First-principles data

Compound  Method  Remark  κAF(300 K) [W/(m K)]  Dth at 300 K [mm²/s]
amorphous germanium-antimony-tellurium (13 at.% Ge, 8 at.% Sb and 79 at.% Te)  r²SCAN+rVV10  a learned potential made the glass; this method failed its lab check; its conductivities tend to be low  0.137  0.120